First-principles data

Sc2InHf2N3 (P63/mmc)
functional: r2SCAN meta-GGA
theoretical density: 8.92 g/cm³
cohesive energy of the solid: 6.34 eV/atom
electronic density of states at the Fermi level N(E_F): 0.557 per eV per atom

Ge4Se7F2 (C2)
functional: r2SCAN+rVV10
theoretical density: 4.31 g/cm³
formation energy with respect to competing phases: 35 meV/atom
cohesive energy of the solid: 3.54 eV/atom

CH (P-3m1)
functional: r2SCAN+rVV10
theoretical density: 1.70 g/cm³
formation energy with respect to competing phases: 39 meV/atom
cohesive energy of the solid: 5.14 eV/atom

ZrBi (P63/mmc)
functional: r2SCAN+rVV10
theoretical density: 9.22 g/cm³
formation energy with respect to competing phases: 63 meV/atom
cohesive energy of the solid: 4.71 eV/atom
electronic density of states at the Fermi level N(E_F): 0.57 per eV per atom

tetragonal Fe6AlGe (#123)
functional: r2SCAN meta-GGA
theoretical density: 7.44 g/cm³
formation energy with respect to competing phases: 5 meV/atom
cohesive energy of the solid: 4.56 eV/atom
electronic density of states at the Fermi level N(E_F): 0.43 per eV per atom

orthorhombic Cs2TeO4 (#62)
functional: r2SCAN meta-GGA
theoretical density: 4.54 g/cm³
formation energy with respect to competing phases: -114 meV/atom
cohesive energy of the solid: 3.67 eV/atom

Ba3ScNbO6Br (P4/nmm)
functional: r2SCAN+rVV10
theoretical density: 5.92 g/cm³
formation energy with respect to competing phases: 53 meV/atom
cohesive energy of the solid: 6.23 eV/atom
electronic density of states at the Fermi level N(E_F): 0.16 per eV per atom

orthorhombic Cs2MgSnSe2S2 (#18)
functional: DFT (PBEsol)
theoretical density: 4.32 g/cm³
formation energy with respect to competing phases: 62 meV/atom